Simulation summary

compound  space group  case  method  result
CeLi₈O₆  R3̄  300 K  r2SCAN meta-GGA  κ_ph ∥ a 3.1 W/m·K; b-axis lattice thermal conductivity 3.1 W/m·K; c-axis lattice thermal conductivity 3.1 W/m·K
BeZn₃Te₄  I4̄2m  600 K  r²SCAN+rVV10  lattice contribution to the thermal conductivity 7.0 W/m·K; lattice thermal conductivity κ_l in the absence of isotopic disorder 7.2 W/m·K; phonon thermal conductivity κ_ph in grains of size 100 nm 3.2 W/m·K; thermal diffusivity α (lattice only) 4.6 mm²/s; C_V 1.53 MJ/(m³ K); heat-capacity-weighted anharmonic phonon linewidth as a percentage of frequency 2.3